Calculated properties

HSE06 run on rhombohedral Mn3TeO6 in R-3, no. 148 finished: largest atomic moment = 4.20 μB, magnetisation = 0.00 T, lead of parallel spins over the best other order = -19 meV per magnetic atom